amorphous InGaZnO4 (cooled at 270 K/ps), In atom (bonded to 5 O at 2.06 to 2.22 Å), defect-free, quenched sample 8 | DFT-r2SCAN (remark: such values missed their lab check, which had only other elements; a learned potential made the glass) | ¹¹⁵In nuclear quadrupole coupling constant (C_Q): -216 MHz | η_Q: 0.54